the reaction CH2OH* → CHOH* + H* on W(110) | r²SCAN+rVV10//rev-vdW-DF2 (remark: not checked against measurements) | reaction energy (each species adsorbed separately) -0.42 eV
reaction CH2C(N)CH2O* + O* → CH2C(N)CHO* + OH* on the Cu(111) surface | rev-vdW-DF2 (remark: not checked against measurements) | reaction energy (each species adsorbed separately) -0.53 eV
elementary step SiCl2N(CH3)2* → SiClN(CH3)2* + Cl* on Si-terminated MoSi2(10-11) (hexagonal phase) | rev-vdW-DF2 (remark: not checked against measurements) | reaction energy (each species adsorbed separately) -0.63 eV
Ti(C6H6)* dissociation to Ti* + C6H6* over Al-terminated Al3Ti(110) | optB88-vdW//rev-vdW-DF2 (remark: this method puts whole depositions too far uphill) | reaction energy (each species adsorbed separately) 1.73 eV
step in which adsorbed NH3 and adsorbed O react to give adsorbed NH2 and adsorbed OH on Ni/Si-terminated NiSi(111) | optB88-vdW//rev-vdW-DF2 (remark: not checked against measurements) | reaction energy (each species adsorbed separately) -0.01 eV
step with initial state cyclo[CCCCHCH]* and final state CCHCHCC* on Ru (10-15) | RPBE//rev-vdW-DF2 (remark: not checked against measurements) | reaction energy (each species adsorbed separately) -1.08 eV
reaction Ir(acac)(CO)2* → Ir(acac)(CO)* + CO* on Al/Ir-terminated IrAl(110), acac: acetylacetonate | rev-vdW-DF2 (remark: this method puts whole depositions too far uphill) | reaction energy (each species adsorbed separately) -0.54 eV
Ti(NH3)I2* dissociation to Ti(NH3)I* + I* on the TiN(100) surface exposing both N and Ti | rev-vdW-DF2 (remark: this method puts whole depositions too far uphill) | reaction energy (each species adsorbed separately) 0.86 eV
disordered RuO2 on Ru(0001) with an OH density of 3.8 nm⁻² (ruthenium native-oxide model), reaction OH* + Hacac → acac* + H2O (Hacac = acetylacetone (enol)), 1.57 nm² supercell | RPBE//r²SCAN+rVV10 (remark: not checked against measurements; its electronic state is in doubt; one patch of a glass that a learned potential made) | reaction energy (from the separated reactants to the adsorbed products) 1.18 eV | reaction energy (from the separated reactants to the separated products) 0.98 eV | desorption energy of the gaseous product -0.20 eV
the reaction (MeCp)* + O* → cyclo[C(CH2)CHCHCHCH]* + OH* on Rh(211) | RPBE//rev-vdW-DF2 (remark: not checked against measurements) | reaction energy (each species adsorbed separately) -0.14 eV
SiHN(CH3)2(ads) → SiN(CH3)2(ads) + H(ads) on Si-terminated RhSi(011) (MnP type, axes b < a < c) | RPBE//rev-vdW-DF2 (remark: not checked against measurements) | reaction energy (each species adsorbed separately) 0.40 eV
decomposition of adsorbed CH3OH to adsorbed CH3 and adsorbed OH on Mo(110) with 7.1 preadsorbed F atoms per nm², surface cell area 1.12 nm² | rev-vdW-DF2 (remark: not checked against measurements; the layer rearranges into a higher form than its reference, and a lower one may exist) | reaction energy (each species adsorbed separately) -1.22 eV